Calculated properties

DFT-r2SCAN gives SrPd4Zn8 [I4/mmm, No. 139] a Fermi-level density of states of 0.39 per eV per atom.

DFT-r2SCAN gives FeNi8Pd3 [Pm] a Fermi-level density of states of 0.92 per eV per atom.

DFT-r2SCAN gives La2Zn3InGa4 [P-4m2, No. 115] a Fermi-level density of states of 0.27 per eV per atom.

DFT-r2SCAN gives Ca3Au4Al7 [C2/m, No. 12] a Fermi-level density of states of 0.35 per eV per atom.

DFT-r2SCAN gives ordered Mg1.5Zn2.5Ag [P-1, No. 2] a Fermi-level density of states of 0.23 per eV per atom.

r2SCAN+U+rVV10 gives Li4MnBr6F [F-43m, No. 216] a Fermi-level density of states of 0.33 per eV per atom.

DFT-r2SCAN predicts that SrNiPdSn2 [I-4m2, No. 119] has a Fermi-level density of states of 0.58 per eV per atom.

DFT-r2SCAN gives Fe3NiP2 [Pmc21, No. 26] a Fermi-level density of states of 0.39 per eV per atom.

DFT-r2SCAN predicts that Sc3NiRh [P21/m, No. 11] has a Fermi-level density of states of 0.64 per eV per atom.

DFT-r2SCAN gives Zr3Co2Si4 [C2/m, No. 12] a Fermi-level density of states of 0.30 per eV per atom.

r2SCAN+rVV10 gives Pt2IrTe6 [P-31m, No. 162] a Fermi-level density of states of 0.18 per eV per atom.

DFT-r2SCAN gives Mg6Pd10Ag [P-31m, No. 162] a Fermi-level density of states of 0.26 per eV per atom.